First-principles data

With r2SCAN+rVV10//rev-vdW-DF2, we obtain for the H-transfer step from adsorbed CHC(C)O to the Ru(10-15) surface, CHC(C)O* → CC(C)O* + H* (remark: the same calculation in rev-vdW-DF2 missed its lab check) an activation barrier from the adsorbed reactant of 0.71 eV.
Calculations on the reaction Mo(N(CH3)2)* → Mo(CH3NCH2)* + H* on Mo(110) with r2SCAN+rVV10//rev-vdW-DF2 (remark: the same calculation in rev-vdW-DF2 missed its lab check) yield an activation barrier from the adsorbed reactant of 0.70 eV.